At the transition-state theory on r2SCAN+rVV10 level, the reaction Ru(EtCp)2 → Ru(EtCp)* + EtCp* (Ru(EtCp)2 = bis(ethylcyclopentadienyl)ruthenium) on Mo(110) (clean surface) (1.12 nm² cell, gas at 10 Pa) (remark: this method missed its lab check on sticking probabilities; a higher saddle may lie on the way; crowded by its periodic images; the adsorbed molecule has a nearly broken bond; with estimated vibrations) shows a base-10 logarithm of the Arrhenius A factor for reaction from the adsorbed precursor state in s⁻¹ at 250 °C of 13.5 and a base-10 logarithm of the unimolecular rate constant from the adsorbed state in s⁻¹ at 250 °C of 4.6.

At the DD-PBE0 level, N on O's site in amorphous In-Ga-Zn oxide (In:Ga:Zn = 2:1:3) (at an O site originally bonded to Ga at 1.86 Å, Zn at 1.99 Å, Zn at 2.07 Å, In at 2.24 Å) (remark: a learned potential made the glass; not checked against measurements, and a related check on crystals missed; one site in one model) shows a V_O filling energy per ½N2 (charge 0 vacant, -1 occupied, εF at the CBM, negative if energy is released) of -0.25 eV.

At the r2SCAN level, an ordered alloy formed by replacing 1 out of every 16 Si atoms with Ti in Si (elemental silicon) (space group Fd-3m, no. 227) (neutral Si15Ti cell of symmetry F-43m, in shear on (111) along [11-2], other stresses relaxed) shows a deformation energy (1.4% strain in shear) of 0.5 meV atom⁻¹, a deformation energy (3.5% strain in shear) of 3.3 meV atom⁻¹, a deformation energy (7% strain in shear) of 13.0 meV atom⁻¹, a deformation energy (10.5% strain in shear) of 28.7 meV atom⁻¹, a deformation energy (14% strain in shear) of 49.7 meV atom⁻¹ and a deformation energy (17.5% strain in shear) of 75.1 meV atom⁻¹.

According to RPBE//rev-vdW-DF2, the reaction Al(N(CH3)2)2(Cp)* → Al(N(CH3)2)2* + (Cp)* on Al-terminated RuAl(100) has a transition-state energy relative to the adsorbed reactant of 0.27 eV and a transition-state energy referenced to the vapor-phase reactant of -0.79 eV.

According to r2SCAN, an O atom (bonded to 4 In; 2.79 Å from the defect) at interstitial H (charge -1; as H on metal; nearest metals Zn at 1.7 Å, In at 1.9 Å, Zn at 2.3 Å, In at 2.7 Å and In at 3.3 Å) in a-In–Ga–Zn–O with cation ratio In:Ga:Zn = 3:1:1 (remark: not checked against measurements; a learned potential made the glass; usually not the lowest form at this charge; includes a lasting rearrangement of the glass; without the cell's charged background, about 0.2 eV higher per unit of positive charge; with the core hole its sign may differ) has a ΔEB(O 1s, initial state) with respect to the pristine-film O average of 0.04 eV and an initial-state chemical shift of the O 1s XPS binding energy from the same atom's defect-free value of -0.16 eV.

According to r2SCAN ΔSCF, an O atom (neighbours Ga at 1.92 Å (which has 4 O), Zn at 1.96 Å (3 O), Zn at 2.00 Å (4 O), Zn at 2.13 Å (4 O); 2.62 Å from the defect) at an O vacancy holding one H (charge +1; as H on metal; the missing O was bonded to 2 In and 2 Zn; nearest metals In at 2.0 Å, Zn at 2.2 Å, In at 2.3 Å, Zn at 2.6 Å and In at 3.4 Å) in amorphous In-Ga-Zn oxide (In:Ga:Zn = 4:2:3) (remark: not checked against measurements; a learned potential made the glass; without the cell's charged background, about 0.2 eV higher per unit of positive charge) has a ΔBE(O 1s) relative to the O mean in the defect-free film of 0.53 eV.

At the transition-state theory on RPBE level, a single Ir adatom at a square-microfacet (A-type) step on the Co(0001) surface (remark: the same calculation in r2SCAN+rVV10 missed its lab check on barriers; the prefactor is assumed, and may be tenfold off; only a scale, as the barrier is under 3 kT) shows a kex,down per path (T = 400 °C) of 1.6e+11 s⁻¹.

At the r2SCAN level, a Ga atom (neighbours O at 1.80, 1.83 and 1.90 Å; nearest metal In at 2.95 Å; 1.83 Å from the defect) with the most spin in its sphere at an O vacancy (charge +1; the missing O was bonded to 2 In and 1 Ga; nearest metals Ga at 1.8 Å, In at 2.0 Å, In at 2.5 Å, Ga at 3.5 Å and In at 3.5 Å) in a-InGaZnO4 model prepared by cooling at 270 K/ps (remark: not checked against measurements; a learned potential made the glass; this method's Ga and In couplings were 30 to 70% too small in two measured radicals; the isotropic part lacks core polarization; this form is never the stable one in HSE06) shows an a_iso for ⁶⁹Ga of 2168 MHz, a principal ⁶⁹Ga hyperfine coupling constant of smallest magnitude of 2096 MHz, a ⁶⁹Ga hyperfine principal value (intermediate in magnitude) of 2099 MHz and a gallium-69 principal hyperfine parameter A of largest magnitude of 2310 MHz.

According to HSE06-D3//r2SCAN+rVV10, CO/GaN(0001) with NH2 and NH3 on the top-layer Ga atoms in a 3:1 ratio (coverage 0.95 per nm², intact) (remark: not checked against measurements; the slab has an unscreened polarization field) has an adsorption energy (negative if bound) of -0.14 eV.

According to r2SCAN ΔSCF on HSE06 geometries, a Si atom (bonded to 1 H at 1.52 Å and 4 N at 1.80 to 1.92 Å; bonded to the added H; 1.5 Å into the amorphous Si3N4 from the interface) at interstitial H (charge -1; 1.1 Å into the amorphous Si3N4 from the interface) in a stack of Si3N4/Si(001) (remark: atoms' shifts narrowly missed their lab check; one small model of the interface; the frozen core made Si's shifts 12% too large in test molecules; includes this model's interface dipole) has a Si 2p XPS chemical shift from the mean binding energy inside the defect-free silicon of 1.34 eV.

According to r2SCAN+rVV10, a freestanding (-111)-oriented monoclinic Hf0.5Zr0.5O2 (P21/c) thin film with a thickness of 5 cation layers (Hf and Zr in alternate planes, with 5 H2O taken up on each face per 44 Å² cell) (remark: not checked against measurements; some molecules are loosely bound and turn easily; sensitive to the arrangement of H; the k-mesh can miss a band edge) has an EEA from the bulk CB edge on the high-vacuum-level side of the film of 1.66 eV and a depth of the bulk conduction band minimum below vacuum on the lower-vacuum-level side of 1.58 eV.

At the r2SCAN+rVV10 level, a Si atom (in Cl4Si2; bonded to Cl and Si, and to O of the surface) of the adsorbed product of the step O-Si(SiCl3)Cl2* + H → O-Si(SiCl3)Cl* + HCl (earlier: Si2Cl6 binds at O-H and loses Cl as HCl; SiCl3 = trichlorosilyl) on low-cristobalite SiO2 (101) facet terminated by single silanols at 4.9/nm² (coverage 0.61 per nm²) (remark: the product may have lower forms) shows a d_Si-Cl of 2.05 Å, a bond length d(Si-Si) of 2.36 Å, an adsorbate–substrate bond distance d(Si–O) of 1.62 Å and a height above the topmost non-hydrogen atom of the adsorbate-free surface of 1.6 Å.

According to r2SCAN, an As_2O≡Ga• centre near the interface of Al2O3 on Ga-terminated GaAs(001) (0.5 Å into the GaAs from interface 2, the lower cation-terminated (001) face of GaAs against Al2O3, total charge 0, reaction: among the atoms of Ga• + HCl, a step that breaks Ga-As, O-Al, O-Al and O-H and forms Ga-H, Al-O and O-Al) (remark: one path at one site in one model; a more direct path may be much lower; an end point may not be fully relaxed; may include a change elsewhere in the stack; more than one step, with one saddle converged; the path dips below its end; only H's modes are counted; not checked against measurements) has a ΔE_ZPE‡ (forward, H) of -0.118 eV, a ZPE correction to the forward barrier (D) of -0.084 eV, a zero-point contribution to the barrier of the back reaction with hydrogen of 0.030 eV, a ZPE correction to the reverse activation energy (D) of 0.021 eV, a zero-point energy correction to the reaction energy, with hydrogen of -0.149 eV and a ΔE_ZPE (reaction, D) of -0.105 eV.

At the r2SCAN+rVV10//rev-vdW-DF2 level, the net deposition reaction NbI5 (g) + 9⁄2 SiH3CH3 (g) -> NbSi2 (s) + 5⁄2 SiI2 (g) + 27⁄4 H2 (g) + 9⁄2 CH3 (g) (remark: this method missed its lab check, putting depositions too far uphill) shows an electronic energy of reaction of 11.33 eV, a reaction free energy at 200 °C with each gas at 1 bar of 5.32 eV, a reaction free energy at 300 °C with each gas at 1 bar of 4.25 eV and a reaction free energy at 400 °C with each gas at 1 bar of 3.16 eV.

According to rev-vdW-DF2//r2SCAN+rVV10, the reaction H* → H(g) (desorption of a radical) at a surface P atom on In0.5Ga0.5P(001)-(2×2), H-covered (one H on each dimer, 1.28 nm² cell) (remark: not checked against measurements; one random arrangement of the alloy) has an energy of desorption of 3.37 eV.

At the rev-vdW-DF2 level, the reaction CH2C* → CH2* + C* on Ir(111) (remark: further bonds break past the saddle) shows a r‡(C–C), breaking bond of 1.89 Å, a TS imaginary mode frequency with a frozen slab (absolute value) of 434 cm⁻¹, a q_Bader(ads) at the TS of -0.50 e and a ZPE difference between transition state and initial state of -0.09 eV.

According to RPA@PBEsol//r2SCAN+rVV10, H2O on free-standing monolayer MoS2 with 1/16 of the top-layer S atoms removed (coverage 0.72 per nm², intact) (remark: not checked against measurements) has an adsorption energy (negative if bound) of -0.13 eV.

At the PBEsol + defect scattering theory level, the point defect V_Zr in Al3 Zr4 (space group P6/mmm, no. 191) (the 2e Zr site) (remark: not checked against measurements) shows a direction-averaged residual resistivity per atomic percent in the dilute limit of 33.9 μΩ cm per at.%.

According to RPBE//rev-vdW-DF2, the reaction Al(CH3)2ClI* → Al(CH3)2I* + Cl* on Al-terminated Al3Ta(110) (remark: this method puts whole depositions too far uphill) has a ΔE of reaction with adsorbates at infinite separation of 0.02 eV.

According to rev-vdW-DF2, NH on Ru(10-15) (1.35 nm² cell) (remark: at best metastable in rev-vdW-DF2) has a WF at 15.5 per nm² of 3.36 eV and a q_Bader per adsorbate (average, 15.5 nm⁻²) of -0.61 e.

At the r2SCAN+rVV10 level, the etch step (*Ge)2(*GeCl)GeCl + HF(g) → (*Ge)2(*GeCl)GeF + HCl(g) (HF replacing Cl) on Ge(100)-(2×1), with one Cl on each dimer atom (1.28 nm² cell) (remark: not checked against measurements) shows an initial-state adsorption energy Ead (negative for binding) of -0.36 eV, an energy of the separated products relative to the separated reactants of 0.36 eV, a ΔE (separated reactants → adsorbed products) of 0.17 eV and an energy required to desorb the volatile reaction product of 0.19 eV.

According to r2SCAN+rVV10, a neutral P atom on Si's site in H-covered 4H-SiC(000-1) (0.98 nm² cell) has a Bader charge of the P atom (in the second atomic layer) of 2.63 e, a Bader charge of the P atom (in the fourth atomic layer) of 2.51 e and a Bader charge of the P atom (in the sixth atomic layer) of 2.44 e.

At the ωB97X-D3(BJ) level, the vapor-phase reaction of allyl(cyclopentadienyl)nickel with Si2H6 yielding cyclopentadienylnickel hydride and CH2CHCH2SiH2SiH3 shows a new Ni–H bond length in the first product of 1.54 Å, a Mayer bond order of the first product's new nickel–hydrogen bond of 0.97, a q_Hirshfeld(Ni) in product 1 of 0.21 e, a length of the newly formed Si–C bond in the second product of 1.89 Å, a Si-C Mayer BO (bond formed, product 2) of 1.04 and a Hirshfeld charge of the reaction-site Si atom in the second product of 0.23 e.

According to HSE06, tetragonal HfO2 in P42/nmc with Ce on 6.25% of cation sites, dopants filling adjacent cation planes in sequence, normal to b of the polar phase (stress-free, Hf30Ce2O64 cell) (remark: not checked against measurements) has a calculated energy band gap (counting any defect levels) of 4.37 eV.

At the r2SCAN on r2SCAN+rVV10 geometries level, a surface N atom (bonded to 2 H and Si, and to F of the adsorbate; donating an H bond to F; level with the adsorbate-free surface's top heavy atom) beside reacted ClF3 (split into ClF2 (with no bond to the surface) and F (on N)) on β-Si3N4(0001) with 6.0 NH2 and 6.0 NH per nm² (coverage 0.67 per nm²) (remark: other products may be lower) shows a ground-state q_Bader(N) of -0.81 e.

According to r2SCAN, CaCdPb (space group P-62m) has a cell parameter a of 7.793 Å and a c-axis lattice parameter of 4.750 Å.

According to LC-ωPBE-D3(BJ)/SMD//B3LYP-D4, the aqueous cleavage of the Si-O bond of SiF3-OB(OH)3⁻ (a cluster model of borosilicate glass) by HF with H3O⁺ (3 further explicit waters, etchant at 1 mol/L, its parts already together, associative path) (remark: this method missed its lab check) has a G(reactant complex) − G(separated reactants) at 25 °C of -19.9 kJ/mol, a Gibbs free energy difference ΔG at 25 °C of transition state 1 (Si-F formation accompanied by H transfer) with respect to the sum of the isolated reactants of 6.1 kJ/mol, a free-energy difference at 25 °C (first intermediate, an adduct, minus separated reactants) of -37.5 kJ/mol, a ΔG(IM2) relative to isolated reactants (adduct, T = 25 °C) of -22.2 kJ/mol, a free energy of the Si–O bond-forming transition state TS3 relative to the isolated reactants at 25 °C of -6.2 kJ/mol and an Int3 adduct free energy vs. free reactants (25 °C) of -42.0 kJ/mol.

According to r2SCAN + T-matrix, the point defect Ti_B in zinc-blende boron monophosphide (space group F-43m, no. 216) (charge +1, Ti relaxed off the site) (remark: not checked against measurements) has a phonon frequency at the scattering resonance of 4.6 THz.

At the PBEsol ΔSCF on r2SCAN+rVV10 geometries level, a C atom (bonded to H, N and 2 C; one of 2 alike) of intact adsorbed SiH3(NiPr2) on hydroxyl-covered monoclinic HfO2(-111) with OH densities of 2.3 nm⁻² (terminal) and 2.3 nm⁻² (bridging) (coverage 0.76 per nm²) (remark: not checked against measurements) shows a core-level C 1s binding-energy shift (relative to C bonded to H, N and 2 C in gaseous SiH3(NiPr2)) of -0.87 eV.

According to r2SCAN, wurtzite GaN doped with 33.3% Gd on the cation sites ((0001) film at -2% biaxial strain, one quasi-random Ga32Gd16N48 cell) (remark: not checked against measurements) has a k_t² of 2.8 %.

At the r2SCAN-D4//ωB97X-D3(BJ) level, gaseous PtOF (name: fluorooxoplatinum) (remark: not checked against measurements; a ground state's spin is unsure) shows a first vertical ionization energy of 10.82 eV, an adiabatic ionization energy (AIE) of 10.69 eV, a vertical first electron affinity of 3.61 eV and an adiabatic EA of 3.63 eV.

According to optB86b-vdW, a parallel two-layer stack with GaSe (AbbA) below and PtSe2 (BcA) above (sites lettered from the bottom, anions in capitals, strained to a common lattice) (remark: not checked against measurements) has a valence band maximum with respect to the top-surface vacuum level of -5.620 eV and an E_CBM w.r.t. the vacuum above the top surface of -4.502 eV.